Simulation summary

amorphous HfO₂ surface with 6.7 nm⁻² OH, modified by OH→Cl replacement at 1.7 nm⁻², recoil ejection of HfCl from the surface, kick along the outward normal to the group HfCl as a whole with ligands that it shared with its neighbours, which has 6 Hf-O and 1 Cl-Hf bonds to the surface and whose Hf lies 3.57 Å below the highest atom, 1.19 nm² cell at 0 K by r²SCAN molecular dynamics (remark: not checked against measurements; a learned potential made the glass) => estimated residual outward kinetic energy of HfCl(OH)₃ after escape, for a recoil energy of 14.32 eV 1.49 eV, estimated residual outward kinetic energy of HfCl(OH)₃ after escape, for a recoil energy of 18.65 eV 5.02 eV, estimated residual outward kinetic energy of HfCl(OH)₃ after escape, for a recoil energy of 31.09 eV 14.73 eV